Simulation summary

crystal & symmetry & method & calculated lowest direct bandgap [eV] \\
\hline
C10H6CuN4NiS4 & P42/mmc, No. 131 & r2SCAN+rVV10 & 0.11 \\